r2SCAN+rVV10//rev-vdW-DF2 run on Al(CH₃)BrCl(ads) → Al(CH₃)Cl(ads) + Br(ads) on Al-terminated D023-ZrAl₃(110) (remark: the same calculation in rev-vdW-DF2 missed its lab check) finished: Ea from the adsorbed reactant = 0.07 eV, Ea,app (from the gas-phase reactant) = -2.02 eV